Computed values

Crystal & Symmetry & Theory & Remark & Result \\
\hline
orthorhombic Sb$_2$S$_3$ (100) & - & band alignment in G0W0 (on r2SCAN's bands) & - & IP (G0W0, most stable surface) 6.19 eV; electron affinity χ at the G_0W_0 level 4.27 eV \\
Ca1 Mg1 S2 (10-14) & R-3m, no. 166 & band alignment in G0W0 (on r2SCAN's bands) & - & IP (G0W0, most stable surface) 6.35 eV; electron affinity χ at the G_0W_0 level 1.60 eV \\
Cd1 Mg1 Se4 Zn2 (102) & I-4, no. 82 & band alignment in G0W0 (on r2SCAN's bands) & - & IP (G0W0, most stable surface) 7.12 eV; electron affinity χ at the G_0W_0 level 4.22 eV \\
BaC$_2$O$_2$N$_4$·3H$_2$O (100) & P2$_1$/c, no. 14 & band alignment in G0W0 (on r2SCAN's bands) & about 0.7 eV more on a face of like energy & IP (G0W0, most stable surface) 8.14 eV; EA (G0W0, most stable surface) 0.36 eV \\